Calculated properties

According to r²SCAN+rVV10, trigonal Ti3STe5 (space group P3m1, #156) (cell parameters taken from Zr3STe5) (remark: without LO-TO splitting) has an ω_max(Γ) of 280 cm^-1.
At the r2SCAN level, orthorhombic TaNbGe (space group Fmmm, #69) (-2% axial strain in the [001] direction) shows an average DOS within approximately ±0.2 eV of the Fermi level of 0.575 states/eV per atom, an E_strain of 5.678 meV per atom and a uniaxial stress (+ tensile, − compressive) of -5.578 GPa.